DFT results

Q: What does r2SCAN+rVV10 give for Sn7CoZn8Ag16Te8S24 [Cm]?
A: The crystal density is 5.31 g/cm³, the formation energy ΔEcp relative to the most competing phases is 95 meV/atom, the energy of cohesion is 3.30 eV/atom and the density of states at the Fermi energy is 0.17 per eV per atom.

Task: estimate the r2SCAN+rVV10 result for Ba4In6O13 [Iba2].
Answer: crystal density 6.69 g/cm³, formation energy ΔEcp relative to the most competing phases 39 meV/atom and energy of cohesion 4.95 eV/atom

Task: estimate the DFT (r2SCAN) result for TlMg31Ge16 [I-43m].
Answer: crystal density 3.38 g/cm³, formation energy ΔEcp relative to the most competing phases 24 meV/atom, energy of cohesion 2.76 eV/atom and density of states at the Fermi energy 0.14 per eV per atom

Q: What does PBE0 give for Zr8Ge7OsO32 [C2]?
A: The crystal density is 6.40 g/cm³ and the formation energy ΔEcp relative to the most competing phases is 35 meV/atom.

Q: What does DFT (r2SCAN) give for Ruddlesden–Popper Ta2SrK2O7?
A: The crystal density is 6.16 g/cm³, the formation energy ΔEcp relative to the most competing phases is -44 meV/atom and the energy of cohesion is 6.26 eV/atom.

Q: What does r2SCAN+U give for FeSrTeO6 [C2]?
A: The crystal density is 4.93 g/cm³ and the formation energy ΔEcp relative to the most competing phases is 17 meV/atom.

Q: What does r2SCAN+rVV10 give for chalcopyrite ZnGeSb2?
A: The crystal density is 5.65 g/cm³, the formation energy ΔEcp relative to the most competing phases is 15 meV/atom and the energy of cohesion is 2.86 eV/atom.

Q: What does r2SCAN+U give for CoLi4SbO6 [C2]?
A: The crystal density is 4.78 g/cm³ and the formation energy ΔEcp relative to the most competing phases is -9 meV/atom.